First-principles data

crystal & symmetry & theory & result \\
\hline
Sr6ZrSe8 & Fm-3m & G0W0 with spin-orbit coupling & calculated energy gap 3.36 eV \\
(10$\bar{1}$7) ilmenite cadmium metatitanate surface & - & r²SCAN & γ$_{surf}$ 0.90 J/m² \\